Computed values

Calculations on MgCuZn (P-4m2) with DFT (r2SCAN) yield an abs. cross section per particle volume (small sphere in water, 400–700 nm) of 14 μm²/μm³ and an abs. cross section per particle volume (small sphere in water, 700–1350 nm) of 2.3 μm²/μm³.
With DFT (r2SCAN), we obtain for Ge₄Ir₄Mg₃ (Immm, #71) a mean atomic volume of 16.0 Å³ per atom.
With DFT (r2SCAN), we obtain for Pt5Cu2Ga (Pbam) an enthalpy of formation of -0.32 eV/atom.
Calculations on Au-197 Mossbauer data on AgAuMgSc (F4̄3m, #216) with DFT (r2SCAN) yield a quadrupole splitting (QS) at the Au site of 0.00 mm/s.
Calculations on Sr3In3Al2 (C2/m) with DFT (r2SCAN) yield an electronic density of states at the Fermi level N(EF) of 0.45 per eV per atom.
Calculations on Ga₄La₃Pd₄ (Immm, #71) with DFT (r2SCAN) yield an average Bader charge of La of 1.47 e, an average Bader charge of Pd of -1.08 e and an average Bader charge of Ga of -0.02 e.
Calculations on LaPSSr (R3m, #160) with r²SCAN+rVV10 yield an effective mass of conduction electrons within the a–b plane of 0.40 m₀ and a me*[001] of 0.38 m₀.
With hybrid DFT (HSE06), we obtain for α-cadmium(II) chromate a calculated band gap of 3.54 eV.
Calculations on C₄₂H₁₈F₈O₄ (P1̄, #2) with r²SCAN+rVV10 yield a me* of 7.00 m₀.
Calculations on FrInPb (P4/nmm, #129) with DFT (r2SCAN) yield an interband imaginary permittivity ε″ at 0.5 eV of 21, an interband imaginary permittivity ε″ at 0.75 eV of 5.8, an interband imaginary permittivity ε″ at 1 eV of 4.2, an interband imaginary permittivity ε″ at 1.25 eV of 12, an interband imaginary permittivity ε″ at 1.5 eV of 20 and an interband imaginary permittivity ε″ at 2 eV of 14.
With DFT (r2SCAN), we obtain for Ru₅Sc₄Sn (P4/mmm, #123) a Ru–Sn nearest-neighbor distance of 2.74 Å and a Sc–Ru nearest-neighbor distance of 2.76 Å.
Calculations on I₆TiU (C2/m, #12) with r²SCAN+U+rVV10 yield an enthalpy of formation of -1.06 eV/atom.